Crystal & Symmetry & Case & Method & Average volume per atom [Å^3/atom] \\
\hline
LiAuC2 & P-6m2 & - & LDA & 14.8 \\
BiGaO3 & Pcca & +1.2% uniaxial strain along [001] & PET-OMAD-S (machine-learned potential) & 13.9 \\